PBEsol predicts that TiNbCu6 in P4/mmm has a frequency of the lowest Γ-point optical mode (negative values denote imaginary frequencies) of -66.71 1/cm.
r2SCAN predicts that K1 Lu1 Se2 in P-3m1 ((10-10) biaxial strain, ε = +1%) has a calculated E_gap of 2.41 eV.